First-principles data

## Mo$_{3}$Se$_{4}$Te$_{2}$ (P3m1, No. 156), pressure: 2 GPa
HSE06+D3 results
volume: 21.2 Å³ per atom

## ordered Ba$_{0.5}$Ca$_{0.5}$HfO$_{3}$ (Fm$\bar{3}$m, No. 225)
HSE06 results
density: 7.422 g/cm³
mean distance to the nearest neighbour: 2.237 Å
lattice constant a: 8.263 Å
mean distance from the Ca site to its 12 nearest neighbours: 2.921 Å